Formula  Symmetry  Method  Remark  Result
In2AlSb3  Imm2  PET-OMat-S (machine-learned potential)  -  cell volume per atom 34.2 Å^3/atom
Ca3AsTaO7  I4mm  MACE-MPA-0 (machine-learned potential)  doubtful: it includes the strain energy of another functional's geometry  formation energy per atom -2.64 eV/atom